Calculated properties

| formula | space group | system | functional | result |
|---|---|---|---|---|
| (0001)-oriented La2MnIr3 surface | R-3m, rhombohedral | outermost layer a half layer of Mn, subsurface La | DFT-r2SCAN | moment within spheres of topmost atoms (Mn) 3.98 μB |
| (001)-oriented BaMn4O8 surface | I4/m, tetragonal | outermost layer BaMn4O8, subsurface BaMn4O8 | DFT-r2SCAN | moment within spheres of topmost atoms (Mn) 3.02 μB |
| (010)-oriented BaVAs2O8 surface | P21/c, monoclinic | outermost layer O, subsurface O, As and O | r2SCAN+U | moment within spheres of topmost atoms (V) 0.68 μB |
| VFe2B4 | Immm | (112) surface, ending in B over FeB | DFT-r2SCAN | moment within spheres of topmost atoms (Fe) 2.29 μB |
| (110)-oriented rock-salt manganous oxide surface | - | outermost layer MnO, subsurface MnO | r2SCAN+U | moment within spheres of topmost atoms (Mn) 4.08 μB |
| (11-20)-oriented Gd3CuSiS7 surface | P63, hexagonal | outermost layer Gd, subsurface GdS | DFT-r2SCAN | moment within spheres of topmost atoms (Gd) 6.94 μB |
| (100)-oriented perovskite GdVO3 surface | - | outermost layer 2 O, subsurface Gd | r2SCAN+U | moment within spheres of topmost atoms (Gd) 6.80 μB; moment within spheres of topmost atoms (V) 1.42 μB |
| (110)-oriented alpha-manganese(II) molybdate surface | - | outermost layer O, subsurface O and Mn2O4 | r2SCAN+U | moment within spheres of topmost atoms (Mn) 4.13 μB |
| (510)-oriented iridium(V) fluoride surface | C2/c, monoclinic | outermost layer F, subsurface a half layer of F, a half layer of F, F, 2 Ir and 4 F | r2SCAN+rVV10 | moment within spheres of topmost atoms (Ir) 0.83 μB |
| (111)-oriented Gd4Hf3O12 surface | P-1, triclinic | outermost layer O, subsurface O and O | DFT-r2SCAN | moment within spheres of topmost atoms (Gd) 6.85 μB |
| (101)-oriented LuTiSi surface | P4/nmm, tetragonal | outermost layer a half layer of Si, subsurface Ti | DFT-r2SCAN | moment within spheres of topmost atoms (Ti) 0.62 μB |
| (101)-oriented NpPd2Si2 surface | I4/mmm, tetragonal | outermost layer a half layer of Np, subsurface Pd | DFT-r2SCAN | moment within spheres of topmost atoms (Np) 3.86 μB |
| (11-20)-oriented EuCo2Al9 surface | P6/mmm, hexagonal | outermost layer a half layer of Al, subsurface 2 Al and EuCo2Al3 | DFT-r2SCAN | moment within spheres of topmost atoms (Eu) 6.91 μB |
| (100)-oriented vanadium dihydride surface | I4/mmm, tetragonal | outermost layer a half layer of VH2, subsurface VH2 | DFT-r2SCAN | moment within spheres of topmost atoms (V) 1.67 μB |
| Bi2CoO3(SO4) | Pbcm, orthorhombic | (010) surface plane, outermost layer a half layer of O, subsurface Co | r2SCAN+U+rVV10 | moment within spheres of topmost atoms (Co) 2.41 μB |
| (121)-oriented scandium chromite surface | Pnma, orthorhombic | outermost layer O, subsurface 2 O, O, O, Sc and Sc | r2SCAN+U | moment within spheres of topmost atoms (Cr) 2.29 μB |
| LuMoO4 | C2/c | (11-1) surface, ending in half a plane of O over Mo | r2SCAN+U | moment within spheres of topmost atoms (Mo) 0.41 μB |
| LaCu3Fe4O12 | Im-3 | (100) surface, ending in half a plane of Fe over 2 O | r2SCAN+U | moment within spheres of topmost atoms (Fe) 3.56 μB |
| (021)-oriented Hf3Fe2Si3 surface | Cmcm, orthorhombic | outermost layer HfFe, subsurface Si | DFT-r2SCAN | moment within spheres of topmost atoms (Fe) 2.59 μB |
| (001)-oriented rubidium iron diphosphate surface | P21/c, monoclinic | outermost layer a half layer of O, subsurface a half layer of O and Rb | r2SCAN+U | moment within spheres of topmost atoms (Fe) 3.91 μB |
| Sc2Fe3Si | P63/mmc | (10-10) surface, ending in Sc2Fe over 2 Fe | DFT-r2SCAN | moment within spheres of topmost atoms (Fe) 2.83 μB |
| (11-20)-oriented Ca3CoRhO6 surface | R-3c, rhombohedral | outermost layer 2 Ca, subsurface 2 O | DFT-r2SCAN | moment within spheres of topmost atoms (Co) 2.71 μB; moment within spheres of topmost atoms (Rh) 0.29 μB |
| Ba2RuF8 | C2/m | (010) surface, ending in 2 F over Ba2RuF4 | DFT-r2SCAN | moment within spheres of topmost atoms (Ru) 1.15 μB |
| (001)-oriented GdRu2P2 surface | I4/mmm, tetragonal | outermost layer a half layer of Gd, subsurface P | DFT-r2SCAN | moment within spheres of topmost atoms (Gd) 7.11 μB |
| (001)-oriented CaFeF5 surface | P21/c, monoclinic | outermost layer a half layer of F, subsurface F, Fe, F, F, F, 2 Ca, F, F, F, Fe, F, 2 F and F | r2SCAN+U | moment within spheres of topmost atoms (Fe) 3.99 μB |
| (100)-oriented CuMnSbO6 surface | P42nm, tetragonal | outermost layer 3 O, subsurface CuMnSb, pattern: 2 of 2 that end so | r2SCAN+U | moment within spheres of topmost atoms (Cu) 0.04 μB; moment within spheres of topmost atoms (Mn) 2.60 μB |
| (0001)-oriented CePt2B surface | P6222, hexagonal | outermost layer a half layer of B, subsurface CePt2 | DFT-r2SCAN | moment within spheres of topmost atoms (Ce) 1.00 μB |
| (110)-oriented nickelous oxide surface | Fm-3m, cubic | outermost layer NiO, subsurface NiO | r2SCAN+U | moment within spheres of topmost atoms (Ni) 1.59 μB |
| (01-12)-oriented Zr2Co3Ir surface | R-3m, rhombohedral | outermost layer a half layer of Co, subsurface Zr | DFT-r2SCAN | moment within spheres of topmost atoms (Co) 1.81 μB |
| (100)-oriented NaGdO2 surface | I41/amd, tetragonal | outermost layer NaGdO2, subsurface NaGdO2 | DFT-r2SCAN | moment within spheres of topmost atoms (Gd) 6.82 μB |
| (010)-oriented Ba3BiRuIrO9 surface | Cc, monoclinic | outermost layer a half layer of Ba2Bi2O2, subsurface 4 O | DFT-r2SCAN | moment within spheres of topmost atoms (Ru) 1.36 μB |
| Ba4RhO6 | R-3c | (10-11) surface, ending in half a plane of Rh over 2 O | DFT-r2SCAN | moment within spheres of topmost atoms (Rh) 0.26 μB |